{"compound": "adsorbate-free β-Ga2O3(010)", "system": "surface O atom (bonded to H and 2 Ga; 0.1 Å below the adsorbate-free surface's top heavy atom) beside reacted acetic acid (split into C2H3O2 (on Ga) and H (on O)), coverage 0.73 per nm²", "method": "r2SCAN ΔSCF on r2SCAN+rVV10 geometries", "remark": "its lab check passed, but had no case like this; the surface is metastable, as it has a lower form; other products may be lower", "core-level O 1s binding energy (from the vacuum level of the adsorbate-free surface, calibrated to one measured line) [eV]": 538.59, "core-level O 1s binding-energy shift (relative to the substrate's own line) [eV]": 2.25, "initial-state part of the O 1s shift (relative to the substrate's own line) [eV]": 1.32, "final-state (screening) part of the O 1s shift (relative to the substrate's own line) [eV]": 0.93}
{"compound": "SrGa2H2", "space_group": "#164", "system": "r2SCAN structure", "method": "PBEsol + Boltzmann transport with a constant mean free path", "remark": "the same calculation in r2SCAN missed its lab check; the mean Hall coefficient's sign depends on the scattering that is assumed", "ordinary weak-field Hall coefficient at 295 K (negative if electron-like) (field along a) [×10⁻¹⁰ m³/C]": -66.6, "ordinary weak-field Hall coefficient at 295 K (negative if electron-like) (field along c) [×10⁻¹⁰ m³/C]": 39.1, "ordinary weak-field Hall coefficient at 295 K (negative if electron-like) (averaged over directions) [×10⁻¹⁰ m³/C]": -31.4}
{"compound": "yttrium- and fluorine-doped TiO2 anatase (1 Y in place of titanium and 1 F in place of oxygen in 16 formula units)", "system": "lowest arrangement found, stress-free, space group Pm, the ideal anatase cell's axes a ≤ b", "method": "PBEsol", "remark": "not checked against measurements; includes local shifts around the defects", "mean polar displacement of Ti along a [Å]": 0.000, "mean polar displacement of Ti along b [Å]": 0.008, "mean polar displacement of Ti along c [Å]": 0.021}
{"compound": "gas-phase reaction MoO2Br2 + SiH(OSiH3)3 → MoO2(Si(OSiH3)3)Br + HBr", "system": "second reactant: a molecular model of a hydride; surface modeled: silica", "method": "PBE0-D3(BJ)//ωB97X-D3(BJ)", "remark": "not checked against measurements; a species has a lower, rearranged form", "reaction enthalpy at 298 K [kJ/mol]": 118.1}
{"compound": "an adlayer of atomic Si on Si-terminated ZrSi2(021) (axes c < a < b)", "system": "0.92 nm² cell", "method": "optB88-vdW//rev-vdW-DF2", "remark": "not checked against measurements", "mean formation energy per adsorbate (1.1 per nm², against SiH4(g) and H2(g)) [eV]": -0.34, "mean formation energy per adsorbate (6.6 per nm², against SiH4(g) and H2(g)) [eV]": -0.31, "mean formation energy per adsorbate (10.9 per nm², against SiH4(g) and H2(g)) [eV]": -0.14, "mean formation energy per adsorbate (15.3 per nm², against SiH4(g) and H2(g)) [eV]": -0.08, "mean formation energy per adsorbate (16.4 per nm², against SiH4(g) and H2(g)) [eV]": -0.08, "mean formation energy per adsorbate (17.5 per nm², against SiH4(g) and H2(g)) [eV]": 0.06}
{"compound": "zinc blende SiC", "system": "N interstitial defect (N_{i}), 3C polytype, charge +2, spin 1/2, about C2v symmetry, nucleus: C with 1 N at 1.26 Å and 2 Si at 1.89 Å, 1.26 Å from the atom with the most spin", "method": "HSE06", "principal ¹³C hyperfine value (smallest in size) [MHz]": 13.3, "principal ¹³C hyperfine value (middle in size) [MHz]": -45.3, "principal ¹³C hyperfine value (largest in size) [MHz]": -52.6, "core-polarization part of the isotropic ¹³C hyperfine coupling [MHz]": -20.1}
{"compound": "beta-MoB", "space_group": "#63", "method": "PBEsol", "remark": "not checked against measurements", "Fermi surface area summed over both spins [Å⁻²]": 43.1, "mean Fermi velocity [×10⁵ m/s]": 6.77, "density of states at the Fermi level [states/(eV atom)]": 0.447}
{"compound": "gas-phase reaction Zn(NEtMe)2 + H2S → Zn(NEtMe)(SH) + HNEtMe", "method": "PBE0-D3(BJ)", "remark": "not checked against measurements; the reactants first form a complex; the barrier from the reactants' complex may be much higher", "activation enthalpy at 298 K (one step, from separated reactants) [kJ/mol]": -23.8, "activation entropy at 298 K and 1 bar (one step, from separated reactants) [J/(mol K)]": -155}